formula & space group & system & theory & magnetization M [μ_B/atom] \\
\hline
iron bismuth lead oxide FeBi2PbO6 & R3, no. 146 & R3-ordered, unlike-pair fraction 42% & r²SCAN & 0.40 \\